First-principles data

When Si (Fd-3m) is measured, the vacancy formation energy is 3.95 eV (single crystal, from unified metal diffusion and crystal growth defect data). DFT (PBEsol) gives a neutral Si vacancy in diamond cubic Si (32-site supercell, all Δμ = 0 relative to the elemental phases) a formation enthalpy of 3.7 eV.

DFT (PBE) gives a neutral vacant vanadium site (site 2 of 2) in orthorhombic V3NbO8 (Cmmm) (24-site supercell, all Δμ = 0 relative to the elemental phases) (remark: doubtful: it includes the strain energy of another functional's geometry) a formation enthalpy of 4.3 eV.

DFT (PBE) predicts that neutral H at an interstitial site in rhombohedral GeSi5N8 (R-3m) (28-site supercell, all Δμ = 0 relative to the elemental phases) (remark: doubtful: it includes the strain energy of another functional's geometry) has a formation enthalpy of 3.2 eV.

r2SCAN+rVV10 predicts that a neutral vacant N site (site 3 of 3) in trigonal Al5GaN6 (P31m) (36-site supercell, all Δμ = 0 relative to the elemental phases) (remark: doubtful: it includes the strain energy of another functional's geometry) has a formation enthalpy of 6.1 eV.

DFT (PBEsol) predicts that a neutral N vacancy in LiMgN (Pnma) (24-atom cell, from the pure elements) has a formation enthalpy of 4.3 eV.

DFT (PBEsol) predicts that a neutral Pd antisite on the Ge site (next to 6 Pd and 3 Ti) in trigonal PdTiGe (P31m) (27-site supercell, all Δμ = 0 relative to the elemental phases) has a formation enthalpy of 1.5 eV.

RPBE predicts that neutral C at an interstitial site in orthorhombic CoFe3B4 (Amm2) (24-site supercell, all Δμ = 0 relative to the elemental phases) (remark: doubtful: it includes the strain energy of another functional's geometry) has a formation enthalpy of 3.7 eV.

MACE-MPA-0+D3(BJ) (machine-learned potential) predicts that a neutral native Se interstitial in orthorhombic Na2SeO4 (Fddd) (28-site supercell, all Δμ = 0 relative to the elemental phases) has a formation enthalpy of 2.2 eV.